Relaxed structures from a DFT study of the reaction ZnEt2 → ZnEt* + Et* (dissociative adsorption) on bare amorphous InGaZnO4

They can include metastable forms, forms that only their symmetry keeps from distorting, and reference structures, such as a clean host or a free molecule. Many lattices were held, and may come from another functional. Learned potentials proposed many of the starting structures, and made any amorphous part.

A slab (4 C, 12 Ga, 16 H, 12 In, 51 O and 13 Zn atoms), relaxed in r2SCAN+rVV10 with the first 49 atoms held:
108
Lattice="10.829 0 0 0.3179 10.7511 0 0 0 30" pbc="T T F"
H 6.159 1.301 6.038
H 9.985 6.903 6
O 6.706 1.677 6.732
H 1.831 8.44 6.737
O 10.09 6.826 6.95
O 8.868 9.608 7.05
H 6.772 5.285 7.134
O 2.513 8.651 7.381
H 3.297 10.146 7.561
Zn 3.717 7.121 7.902
Zn 6.086 3.032 8.03
O 6.423 4.947 7.963
O 2.601 5.678 8.016
In 7.698 0.346 8.124
Zn 0.766 6.134 8.088
Ga 9.493 8.29 8.071
O 3.888 10.652 8.162
O 5.386 7.717 8.442
O 4.489 2.702 9.114
O 0.259 7.92 9.051
O 1.716 3.176 9.243
Zn 1.709 9.127 9.236
Ga 4.83 9.322 9.173
O 7.258 2.042 9.269
In 2.622 1.39 9.402
H 9.552 5.044 9.396
O 10.501 5.272 9.447
O 6.345 10.305 9.376
O 8.415 7.617 9.45
In 3.377 4.463 9.578
In 6.727 6.307 9.645
O 9.246 10.389 9.787
O 0.994 0.127 9.881
O 3.435 8.629 10.243
In 5.629 1.426 10.6
O 8.09 4.944 10.619
O 4.987 5.459 10.582
Ga 10.218 0.599 10.681
O 9.913 2.411 10.734
Zn 8.079 2.971 10.749
In 10.23 7.105 10.838
In 7.68 9.351 10.783
In 0.573 3.853 10.89
O 3.678 0.929 11.12
O 2.184 5.177 11.183
Zn 4.381 7.154 11.381
O 6.287 7.765 11.385
O 6.467 2.804 11.964
Zn 2.419 8.977 11.968
O 6.552 0.065 12.015
O 0.621 8.413 11.977
O 10.403 5.517 12.174
O 8.83 8.317 12.196
Zn 5.678 4.553 12.289
O 1.574 2.458 12.353
Ga 8.677 4.978 12.435
O 10.05 0.343 12.577
Ga 2.948 1.256 12.817
O 3.243 7.288 12.938
Ga 7.152 7.501 13.125
Ga 10.234 9.291 13.053
In 2.351 5.352 13.224
O 7.129 5.643 13.177
O 8.969 3.388 13.344
O 2.987 10.214 13.276
O 4.261 4.58 13.636
In 6.421 1.184 13.684
In 10.824 2.33 13.73
O 4.364 1.669 13.968
O 5.887 8.391 14.293
Zn 3.985 8.496 14.321
O 0.919 4.455 14.443
O 8.448 7.705 14.554
Ga 4.651 3.288 14.88
O 10.725 9.531 14.872
Zn 1.846 10.346 14.888
O 1.469 1.455 14.969
O 6.521 2.877 15.025
Ga 8.28 3.369 15.1
O 7.617 10.612 15.173
Zn 9.169 0.2 15.349
O 9.523 2.031 15.508
Ga 7.215 8.844 15.54
O 2.583 8.733 15.625
Zn 0.948 7.966 15.803
O 8.987 4.84 15.986
Ga 10.933 4.864 16.048
Ga 8.769 6.737 16.117
H 4.413 10.675 16.322
O 3.726 3.47 16.419
O 10.643 6.694 16.422
In 2.052 2.2 16.835
O 7.637 7.855 17.03
Zn 2.955 5.037 17.237
O 1.155 4.042 17.285
H 3.559 7.501 17.326
C 4.123 0.086 17.407
H 4.873 0.861 17.592
H 2.352 10.414 17.844
H 4.794 9.904 17.867
C 2.751 0.48 17.961
C 3.46 6.712 18.077
H 5.616 6.37 18.246
H 2.624 7.008 18.723
C 4.755 6.579 18.887
H 2.8 0.724 19.024
H 4.983 7.511 19.42
H 4.699 5.787 19.639

A slab (4 C, 12 Ga, 16 H, 12 In, 51 O and 13 Zn atoms), relaxed in r2SCAN+rVV10 with the first 49 atoms held:
108
Lattice="10.829 0 0 0.3179 10.7511 0 0 0 30" pbc="T T F"
H 6.159 1.301 6.038
H 9.985 6.903 6
O 6.706 1.677 6.732
H 1.832 8.44 6.737
O 10.09 6.826 6.95
O 8.868 9.608 7.05
H 6.772 5.285 7.134
O 2.513 8.651 7.381
H 3.297 10.146 7.561
Zn 3.717 7.121 7.902
Zn 6.086 3.032 8.03
O 6.423 4.947 7.963
O 2.601 5.678 8.016
In 7.698 0.346 8.124
Zn 0.766 6.134 8.088
Ga 9.493 8.29 8.071
O 3.888 10.652 8.162
O 5.386 7.717 8.442
O 4.489 2.702 9.114
O 0.259 7.92 9.051
O 1.716 3.176 9.243
Zn 1.709 9.127 9.236
Ga 4.83 9.322 9.173
O 7.258 2.042 9.269
In 2.622 1.39 9.402
H 9.552 5.044 9.396
O 10.501 5.272 9.447
O 8.415 7.617 9.45
O 6.345 10.305 9.376
In 3.377 4.463 9.578
In 6.727 6.307 9.645
O 9.246 10.39 9.787
O 0.994 0.127 9.881
O 3.435 8.628 10.243
In 5.629 1.426 10.6
O 8.09 4.944 10.619
O 4.987 5.459 10.582
Ga 10.218 0.599 10.681
O 9.913 2.411 10.734
Zn 8.079 2.971 10.749
In 10.23 7.105 10.838
In 7.68 9.351 10.783
In 0.573 3.853 10.89
O 3.678 0.929 11.12
O 2.184 5.177 11.183
Zn 4.381 7.154 11.381
O 6.286 7.765 11.385
O 6.467 2.804 11.964
Zn 2.419 8.978 11.968
O 0.575 8.459 11.927
O 6.675 0.136 11.974
O 10.429 5.548 12.211
Zn 5.696 4.568 12.319
Ga 8.682 5.025 12.436
O 8.762 8.293 12.383
O 9.985 0.326 12.533
O 1.493 2.545 12.454
Ga 2.875 1.289 12.779
O 3.198 7.328 12.949
Ga 10.221 9.299 13.046
In 2.334 5.394 13.231
O 7.152 5.713 13.189
Ga 7.074 7.575 13.18
O 8.984 3.394 13.252
O 2.656 10.338 13.251
In 6.329 1.22 13.637
In 10.64 2.071 13.647
O 4.249 4.612 13.63
O 5.685 8.693 13.758
O 4.285 1.703 13.904
Zn 3.898 8.337 14.502
O 1.189 4.752 14.836
O 6.474 2.929 14.922
Ga 4.632 3.306 14.878
O 10.542 9.581 14.866
Ga 8.23 3.356 14.989
Zn 1.762 10.426 14.97
O 1.301 1.526 15.081
O 7.806 7.847 15.064
O 9.306 1.889 15.346
O 7.289 10.739 15.276
Zn 8.844 0.073 15.39
Ga 6.448 9.116 15.402
O 8.847 4.922 15.691
O 2.315 8.732 15.704
Zn 0.587 8.103 15.918
Ga 10.68 5.084 16.144
In 1.886 3.111 16.283
O 4.941 8.739 16.326
Ga 8.337 6.645 16.37
O 3.849 3.317 16.48
O 10.257 6.86 16.554
H 5.384 6.041 16.768
H 0.402 0.16 17.345
H 6.267 4.612 17.32
Zn 3.558 9.466 17.28
O 0.42 3.922 17.385
C 5.968 5.627 17.597
C 7.174 6.512 17.933
H 6.846 7.51 18.239
H 0.574 9.337 18.167
C 0.957 10.364 18.269
H 5.285 5.531 18.448
C 2.457 10.384 18.579
H 2.49 0.667 18.678
H 7.755 6.094 18.76
H 0.047 0.083 19.062
H 2.638 9.923 19.557
